At the r²SCAN+rVV10 level, initially bare Ru(10-10), after adsorbing 2.2 S per nm² (0.92 nm² cell) (remark: from a provisional projection; r2SCAN+rVV10's magnetism here may be an artefact) shows a mean ICOHP of the intact Ru–Ru back bonds before modification, for surface Ru bonded to 1 S of the added atoms of -1.60 eV and an avg. ICOHP (Ru–Ru back bonds, intact), after modification, surface Ru bound to 1 added S of -1.48 eV.